First-principles data

We ran HSE on tetragonal Cs₂TeCl₄Br₂ in I4/mmm, #139 and found that its a is 7.773 angstrom, its unit cell dimension c is 10.77 angstrom, its crystallographic density Dx is 3.546 g cm⁻³, its nearest-neighbor distance averaged over all atoms is 2.871 angstrom and its minimum interatomic distance is 2.544 angstrom.
When monoclinic Sn₃Ge₇Si₆ in Cm, #8 is calculated with r²SCAN, the a is 26.72 angstrom, the b-axis lattice constant is 4.064 angstrom and the unit cell dimension c is 7.053 angstrom.
When an In_Si center (next to 6 Pd and 3 Sc) in orthorhombic ScHfPd₄Si₂ in Amm2, #38 (site fraction 1/8) is calculated with r²SCAN, the a is 7.076 angstrom, the b-axis lattice constant is 3.659 angstrom, the unit cell dimension c is 9.987 angstrom, the average nearest-neighbor distance at the 9-coordinate dopant site is 2.776 angstrom and the volume change per atom is 2.010 %.
We ran r²SCAN on Sb substituting for Si in IrNiSi in F-43m (1 in 8) and found that its a is 5.505 angstrom, its average nearest-neighbor distance at the 8-coordinate dopant site is 2.505 angstrom and its volume change per atom is 3.467 %.
We ran HSE on rhombohedral YSc₂GaN₄ in R3m, #160 and found that its a is 3.216 angstrom and its unit cell dimension c is 62.02 angstrom.
When tetragonal AgAlGeSe₄ in I-4, #82 is calculated with r²SCAN, the a is 5.852 angstrom and the unit cell dimension c is 10.40 angstrom.
When rhombohedral Rb₄SSe in R-3m, #166 is calculated with HSE, the a is 5.604 angstrom, the unit cell dimension c is 27.45 angstrom, the crystallographic density Dx is 3.023 g cm⁻³, the nearest-neighbor distance averaged over all atoms is 3.395 angstrom and the minimum interatomic distance is 3.364 angstrom.
When tetragonal Ti₃CoPd₂ in P4/mmm, #123 is calculated with GGA-PBEsol, the a is 2.799 angstrom and the unit cell dimension c is 10.88 angstrom.